ωB97M-V//r2SCAN+rVV10 run on (100) HfF₄ surface, reaction Hf* + 4 F* + 2 HNMe2(g) → Hf vacancy + HfF2(NMe2)2(g) + 2 HF(g) at a top Hf atom (originally bonded to 6 F), 1.52 nm² slab cell (remark: r2SCAN+rVV10 missed its lab check on which materials etch) finished: ΔE_overall per atom removed = 5.93 eV
rev-vdW-DF2//r2SCAN+rVV10 run on Cl-terminated (1̄11) surface of monoclinic HfO₂ with 9.2 Cl atoms per nm², reaction Hf* + 4 Cl* + TMEDA(g) → Hf vacancy + HfCl4(TMEDA)(g) (TMEDA = tetramethylethylenediamine) at a top Hf atom (originally bonded to 4 O and 3 Cl), 1.31 nm² slab cell (remark: not checked against measurements; includes the strain of a crowded layer; may include a rearrangement of the surface) finished: ΔE_overall per atom removed = -0.84 eV